Simulation summary

crystal  space group  theory  DOS within ~0.2 eV of E<sub>F</sub> [states/eV per atom]  spin polarization near E<sub>F</sub> [%]  maximum site-projected spin moment [μ_B]
Co<sub>3</sub>Mg<sub>2</sub>As  R-3m  MS-PBEl  0.324  6.05  0.833